According to optB88-vdW//rev-vdW-DF2, the elementary step CHCCHCC* → CHCC* + CHC* on CoAl(110) (Al/Co termination) precovered with 6.6 O per nm² (0.91 nm² cell) (remark: the same calculation in rev-vdW-DF2 missed its lab check on clean surfaces' barriers; the layer rearranges into a higher form than its reference, and a lower one may exist; the barrier may be far too high, as the top wasn't joined to the reactant; no saddle, as the path falls straight to the products) has an energy barrier of the proposed pathway from the adsorbed reactant of 1.33 eV and an energy at the proposed path's maximum minus that of the non-interacting adsorbed products of 1.70 eV.
At the optB88-vdW//rev-vdW-DF2 level, dissociation of adsorbed Al(CH3)3F into adsorbed Al(CH3)2F and CH3 on the Al-terminated (110) surface of D0₂₃ ZrAl3 (remark: the same calculation in rev-vdW-DF2 missed its lab check; no saddle was found on the path) shows an energy barrier of the proposed pathway from the adsorbed reactant of 0.24 eV.
According to RPBE//rev-vdW-DF2, the reaction AlH3(N(CH3)3)* → AlH3* + N(CH3)3* on Al/Rh-terminated RhAl(110) precovered with 3.0 PF3 per nm² (1.01 nm² cell) (remark: no saddle, and the path may rise further) has an energy barrier of the proposed pathway from the adsorbed reactant of 0.70 eV and an apparent barrier along the proposed path, referenced to the gas-phase reactant of -1.02 eV.
At the rev-vdW-DF2 level, the reaction Ni(CH2CHCH2)(Cp)* → Ni(Cp)* + CH2CHCH2* on Ni/Si-terminated NiSi(111) precovered with 7.8 Ni per nm² (1.16 nm² cell) (remark: this method missed its lab check on clean surfaces' barriers; an adsorbed state may be short-lived; the barrier may be far too high, as the top wasn't joined to the reactant; a lower path, on which other bonds change too, may exist; no saddle, as the path falls straight to the products) shows an energy barrier of the proposed pathway from the adsorbed reactant of 0.27 eV.